Computed values

Calculations on ZrNbGaC (#187) with DFT-r2SCAN yield a formation energy per atom of -0.75 eV per atom. Calculations on In3Ga4Sb7 (#160) with DFT-r2SCAN yield a formation energy per atom of -0.21 eV per atom. With rSCAN, we obtain for WSi5C6 (#156) (remark: doubtful: it includes the strain energy of another functional's geometry) a formation energy per atom of -0.12 eV per atom. Calculations on CaMgIn2I6 (Pm) with r2SCAN+rVV10 yield a formation energy per atom of -1.32 eV per atom. With DFT-PBEsol, we obtain for ZrMo3CN3 (#156) a formation energy per atom of -0.70 eV per atom. With DFT (LDA), we obtain for BaRaPdO3 (#15) (remark: doubtful: it includes the strain energy of another functional's geometry) a formation energy per atom of -2.25 eV per atom. With OFR2, we obtain for VPtSSe3 (#6) (remark: doubtful: it includes the strain energy of another functional's geometry) a formation energy per atom of -0.60 eV per atom. With MACE-MPA-0 (machine-learned potential), we obtain for BaSr2Ga3Sn3H3 (R3) a formation energy per atom of -0.51 eV per atom. With r2SCAN+D4, we obtain for Zn7Se5Te2 (#160) (remark: doubtful: it includes the strain energy of another functional's geometry) a formation energy per atom of -0.73 eV per atom. With optB88-vdW, we obtain for ZnCd3SSe2Te (#8) (remark: doubtful: it includes the strain energy of another functional's geometry) a formation energy per atom of -0.60 eV per atom. Calculations on MgZn3Te4 (Pm) with DFT-r2SCAN yield a formation energy per atom of -0.67 eV per atom. With DFT-r2SCAN, we obtain for In2AlP3 (#156) a formation energy per atom of -0.47 eV per atom. With mBEEF, we obtain for ZrAuZn4 (#191) (remark: doubtful: it includes the strain energy of another functional's geometry) a formation energy per atom of -0.32 eV per atom. Calculations on BaAl2Te4 (#97) with BEEF-vdW yield a formation energy per atom of -0.91 eV per atom. With rVV10, we obtain for ZrSeS (#8) a formation energy per atom of -1.50 eV per atom. Calculations on MoZr3Nb2N6 (#187) with DFT-PBEsol yield a formation energy per atom of -1.40 eV per atom. With DFT-PBEsol, we obtain for Fe2Co2Al (#166) a formation energy per atom of -0.24 eV per atom. Calculations on LaNiSn (#194) with PET-OMat-S (machine-learned potential) yield a formation energy per atom of -0.59 eV per atom. Calculations on Li2CdSnTeSe3 (Cm) with AM05 (remark: doubtful: it includes the strain energy of another functional's geometry) yield a formation energy per atom of -0.69 eV per atom. Calculations on AgBS2 (#122) with LAK yield a formation energy per atom of -0.38 eV per atom. Calculations on GaAlNP (P3m1) with DFT (LDA) yield a formation energy per atom of -0.66 eV per atom. Calculations on Zr4TiZn (#123) with r2SCAN+SOC yield a formation energy per atom of -0.05 eV per atom. Calculations on BaGd2O3 (C2/m) with optPBE-vdW yield a formation energy per atom of -3.00 eV per atom. Calculations on Sc2ZnAl3 (#194) with PET-OMAD-S (machine-learned potential) yield a formation energy per atom of -0.46 eV per atom. Calculations on Al2LaInSi (I4mm) with SCAN (remark: doubtful: it includes the strain energy of another functional's geometry) yield a formation energy per atom of -0.38 eV per atom. With DFT (LDA), we obtain for Lu2TeSeH2 (#187) (SL with (m, n) = (1, 1)) a formation energy per atom of -1.33 eV per atom. With MACE-MPA-0 (machine-learned potential), we obtain for Nb4W3Mo2 (#164) a formation energy per atom of -0.09 eV per atom. Calculations on GaAl4N3As2 (R3m) with DFT-PBEsol yield a formation energy per atom of -0.73 eV per atom. With optB88-vdW, we obtain for ZrRhPtPd (#47) a formation energy per atom of -0.91 eV per atom. With rVV10, we obtain for PN2Br5 (#1) a formation energy per atom of -0.42 eV per atom. Calculations on Zn5S3Te2 (#5) with SOGGA11 yield a formation energy per atom of -0.51 eV per atom. With PET-MAD-S 1.6 (machine-learned potential), we obtain for Ga4P2AsSb (#25) a formation energy per atom of -0.38 eV per atom.